AlIn2GaP4 (#6) by GFN1-xTB (tight binding) → average volume per atom 23.8 Å³ per atom